1. 4H-carborundum, defect pair of a sulfur dopant on a carbon site and a nitrogen dopant on a carbon site (S_{C}–N_{C}), 4H polytype, charge +1, on the C site with 4 Si at 1.88 to 1.90 Å and the C site with 4 Si at 1.89 Å, atom: S with 4 Si at 2.16 to 2.48 Å, part of the defect: DFT-r2SCAN Bader charge of S (ground state) -1.53 e
2. bare, unpassivated (111) Cu₂O, S atom (bonded to H and C, and to Cu of the surface) of intact adsorbed EtSH, at a coverage of 0.81/nm²: r²SCAN on r²SCAN+rVV10 geometries (remark: another termination may be more stable; the surface is metastable, as it has a lower form) Bader charge of S (ground state) 0.01 e